Calculated properties

## amorphous phase of In-Ga-Zn-O with 2:1:3 cation stoichiometry, Zn atom (bonded to 4 O; 3.90 Å from the defect) at interstitial H (charge -1; as H on metal; nearest metals Ga at 1.6 Å, In at 1.9 Å, Zn at 2.7 Å, Zn at 3.0 Å and Ga at 3.2 Å)
HSE06 on r2SCAN geometries results
remark: such values missed their lab check; a learned potential made the glass; usually not the lowest form at this charge
nuclear quadrupole coupling constant C_Q of ⁶⁷Zn: -20.9 MHz

## amorphous In-Zn mixed oxide with a molar In-to-Zn ratio of 1:5, Zn atom (bonded to 4 O; 2.29 Å from the defect) at an O vacancy holding two H (charge 0; as two H on metals; the missing O was bonded to 4 Zn; nearest metals Zn at 1.9 Å, Zn at 1.9 Å, Zn at 2.3 Å, Zn at 2.4 Å and Zn at 3.1 Å)
HSE06 on r2SCAN geometries results
remark: such values missed their lab check; a learned potential made the glass; the sign means little, as η is near 1
nuclear quadrupole coupling constant C_Q of ⁶⁷Zn: -26.9 MHz

## amorphous Ga-Zn oxide (Ga:Zn = 2:1), Zn atom (bonded to 4 O at 1.94 to 2.02 Å), defect-free, quenched sample 4
r2SCAN with semicore states results
remark: such values missed their lab check; a learned potential made the glass
nuclear quadrupole coupling constant C_Q of ⁶⁷Zn: 20.1 MHz

## amorphous Ga-Zn mixed oxide with a molar Ga-to-Zn ratio of 1:5, Zn atom (bonded to 4 O at 1.93 to 2.04 Å), defect-free, melt-quenched sample 6
LAK on r2SCAN geometries results
remark: such values missed their lab check; a learned potential made the glass
nuclear quadrupole coupling constant C_Q of ⁶⁷Zn: 20.9 MHz

## amorphous In-Zn mixed oxide with a molar In-to-Zn ratio of 1:2, Zn atom (bonded to 4 O; 2.75 Å from the defect) at an O vacancy holding two H (charge +2; as one H on metal and a hydroxyl; the missing O was bonded to 1 In and 3 Zn; nearest metals Zn at 1.7 Å, In at 1.9 Å, Zn at 2.2 Å, Zn at 2.7 Å and In at 3.3 Å)
LAK on r2SCAN geometries results
remark: such values missed their lab check; a learned potential made the glass
nuclear quadrupole coupling constant C_Q of ⁶⁷Zn: 25.5 MHz

## amorphous In-Zn oxide (In:Zn = 2:1), Zn atom (bonded to 5 O; 3.87 Å from the defect) at two interstitial H from a split H2 (charge 0; as one H on metal and a hydroxyl; the metals nearest to either H are Zn at 1.6 Å, Zn at 2.4 Å, In at 2.5 Å, Zn at 2.6 Å and In at 2.7 Å)
LAK on r2SCAN geometries results
remark: such values missed their lab check; a learned potential made the glass
nuclear quadrupole coupling constant C_Q of ⁶⁷Zn: 16.6 MHz

## amorphous In-Ga-Zn oxide (In:Ga:Zn = 2:1:2), Zn atom (bonded to 4 O; 3.54 Å from the defect) at interstitial H (charge +1; as a hydroxyl; nearest metals Zn at 2.5 Å, Zn at 2.6 Å, In at 2.8 Å, In at 2.8 Å and In at 3.2 Å)
DFT-r2SCAN results
remark: such values missed their lab check; a learned potential made the glass; includes a lasting rearrangement of the glass
nuclear quadrupole coupling constant C_Q of ⁶⁷Zn: 21.4 MHz
EFG asymmetry parameter η: 0.45

## amorphous phase of In-Ga-Zn-O with 1:1:2 cation stoichiometry, Zn atom (neighbours O at 1.86, 1.86 and 1.87 Å; nearest metal Zn at 2.93 Å; 2.38 Å from the defect) at an O vacancy (charge +2; the missing O was bonded to 1 Ga and 2 Zn; nearest metals Zn at 2.4 Å, Zn at 2.5 Å, Ga at 3.0 Å, Zn at 3.1 Å and Ga at 3.3 Å)
HSE06 on r2SCAN geometries results
remark: such values missed their lab check; a learned potential made the glass
nuclear quadrupole coupling constant C_Q of ⁶⁷Zn: 61.9 MHz
EFG asymmetry parameter η: 0.07

## amorphous phase of In-Ga-Zn-O with 5:1:6 cation stoichiometry, Zn atom (bonded to 4 O; 2.07 Å from the defect) at an O vacancy (charge +2; the missing O was bonded to 4 Zn; nearest metals Zn at 2.0 Å, Zn at 2.1 Å, Zn at 2.1 Å, Zn at 2.3 Å and Ga at 3.3 Å)
LAK on r2SCAN geometries results
remark: such values missed their lab check; a learned potential made the glass
nuclear quadrupole coupling constant C_Q of ⁶⁷Zn: 30.3 MHz

## amorphous phase of In-Ga-Zn-O with 3:2:1 cation stoichiometry, Zn atom (bonded to 5 O at 2.01 to 2.11 Å), defect-free, melt-quenched sample 7
r2SCAN with semicore states results
remark: such values missed their lab check; a learned potential made the glass
nuclear quadrupole coupling constant C_Q of ⁶⁷Zn: 19.0 MHz

## amorphous In-Ga-Zn oxide (In:Ga:Zn = 1:3:6), Zn atom (bonded to 4 O; 2.86 Å from the defect) at an O vacancy (charge +2; the missing O was bonded to 1 Ga and 2 Zn; nearest metals Zn at 2.3 Å, Zn at 2.4 Å, Zn at 2.9 Å, Ga at 3.0 Å and Ga at 3.1 Å)
LAK on r2SCAN geometries results
remark: such values missed their lab check; a learned potential made the glass; includes a lasting rearrangement of the glass
nuclear quadrupole coupling constant C_Q of ⁶⁷Zn: 30.6 MHz

## amorphous Ga-Zn mixed oxide with a molar Ga-to-Zn ratio of 1:1, Zn atom (bonded to 5 O; 3.73 Å from the defect) at an O vacancy holding two H (charge 0; as two H on metals; the missing O was bonded to 2 Ga and 1 Zn; nearest metals Ga at 1.8 Å, Zn at 2.0 Å, Zn at 3.0 Å, Zn at 3.1 Å and Ga at 3.2 Å)
HSE06 on r2SCAN geometries results
remark: such values missed their lab check; a learned potential made the glass; includes a lasting rearrangement of the glass; the sign means little, as η is near 1
nuclear quadrupole coupling constant C_Q of ⁶⁷Zn: 16.6 MHz